Calculated properties

With r²SCAN, we obtain for rhombohedral Pd7Sr3B2 (space group R-3m, rhombohedral) an interband ε2 (3 eV) of 9.6 and an interband ε2 (5 eV) of 5.5.
With r²SCAN, we obtain for rhombohedral MgCu3K2F12 (space group R-3m, rhombohedral) a plasma frequency of 1.19 eV, a rms Fermi velocity of 1.66 ×10⁵ m/s, a resistivity times mean free path of 74.2 ×10⁻¹⁶ Ω m², a lowest plasma frequency of 0.09 eV, a highest plasma frequency of 1.46 eV and a resistivity times mean free path along best axis of 49.7 ×10⁻¹⁶ Ω m².
Calculations on trigonal RuCoCaO6 (space group P312, trigonal) with r2SCAN+U yield a quadrupole coupling size (Co) of 3.60 MHz, a highest NQR line (Co) of 0.762 MHz, a field gradient Vzz (Ru) of -7.96 ×10²¹ V/m², a field gradient's asymmetry (Ru) of 0.08, a quadrupole coupling size (Ru) of 88.6 MHz and a highest NQR line (Ru) of 26.5 MHz.
Calculations on trigonal Rb2SnP2O8 (space group P-3, trigonal) with r2SCAN shifted to the HSE06 gap yield an onset of direct absorption at 1 per μm of 6.50 eV, a calculated onset above band gap of 0.65 eV, an onset of direct absorption at 10 per μm of 6.84 eV, a direct absorption at 589 nm of 0.00 per μm and an efficiency of an ideal solar cell 0.5 μm thick by direct absorption of 0.0 %.